With PBEsol, we obtain for Si substituting for Al in TiCu2Al (Fm-3m) (1 in 8) a density of states within about 0.4 eV of the Fermi energy of 0.485 states/eV per atom.

With PBEsol, we obtain for Pt5B2 (C2/c) a density of states within about 0.4 eV of the Fermi energy of 0.371 states/eV per atom, a VRH shear modulus G of 37.21 GPa, a Young's modulus (Voigt–Reuss–Hill average) of 106.4 GPa, a Voigt-Reuss-Hill Poisson ratio ν_VRH of 0.430, a longitudinal wave velocity of the polycrystalline aggregate of 4.119 km/s and a polycrystalline transverse sound velocity of 1.441 km/s.